crystal  space group  functional  energy spacing of the two uppermost valence bands [eV]
PbMg(CO3)2  R-3  r²SCAN  0.45